Simulation summary

Calculations on Ru substituting for Al in AlN (F-43m) (12.5% Ru) with DFT (PBEsol) yield a length of lattice vector a of 4.417 Å, an average distance from the dopant site to its 4 nearest neighbors of 2.000 Å and a per-atom volume change ΔV/V_0 of 2.715 %.